Q: What does DFT-r2SCAN give for KNa$_{2}$SbF$_{6}$ in No. 146?
A: The field gradient Vzz (K) is 0.86 ×10²¹ V/m², the field gradient's asymmetry (K) is 0.00, the quadrupole coupling size (K) is 1.26 MHz, the highest NQR line (K) is 0.629 MHz, the field gradient Vzz (Sb) is -23.4 ×10²¹ V/m² and the field gradient's asymmetry (Sb) is 0.00.